First-principles data

DFT (r2SCAN) predicts that Te2Se (P2/c) has a shear modulus of 7 GPa and a Young's modulus of 18 GPa.